DFT results

We ran r²SCAN on HSE06 geometries on the calcium-vacancy pair (Ca_Al–V_N) in aluminum nitride (charge +1, spin 1/2, about Cs symmetry, nucleus: N with 4 Al at 1.82 to 1.90 Å, 1.82 Å from the atom with the most spin, mean of 2 alike) and found that its quadrupolar coupling constant CQ for nitrogen-14 is 0.19 MHz and its Voronoi spin population of the atom is 0.034 electrons.

When vanadium substituting for boron in boron nitride [F-43m] (charge +1, spin 1/2, about D2d symmetry, nucleus: N with 3 B at 1.55 to 1.57 Å and 1 V at 1.79 Å, 1.79 Å from the atom with the most spin, mean of 4 alike) is calculated with r²SCAN on HSE06 geometries, the quadrupolar coupling constant CQ for nitrogen-14 is -1.31 MHz and the Voronoi spin population of the atom is 0.002 electrons.